Simulation summary

According to r2SCAN, Ag6ZrF12 (No. 148) (remark: without LO-TO splitting) has a maximum zone-center phonon frequency (no LO-TO splitting) of 579 cm^-1.
At the HSE06 + spin-orbit coupling level, electron carriers in ordered ZnTe0.5Se0.5 (No. 8) shows a Seebeck coefficient (1e+18 cm⁻³ doping, 900 K) of -384 μV K⁻¹, a Seebeck coefficient (1e+19 cm⁻³ doping, 900 K) of -198 μV K⁻¹ and a Seebeck coefficient (1e+20 cm⁻³ doping, 900 K) of -85 μV K⁻¹.
At the r2SCAN level, ordered Ba0.8Ca0.2F2 (No. 87) shows a low-frequency dielectric constant of 8.2.
At the r2SCAN + spin-orbit coupling level, holes in Li5NCl2 (R-3m) shows a Seebeck coefficient (1e+18 cm⁻³ doping, 600 K) of 696 μV K⁻¹, a Seebeck coefficient (1e+19 cm⁻³ doping, 600 K) of 497 μV K⁻¹, a Seebeck coefficient (1e+20 cm⁻³ doping, 600 K) of 299 μV K⁻¹ and a Seebeck coefficient (1e+21 cm⁻³ doping, 600 K) of 106 μV K⁻¹.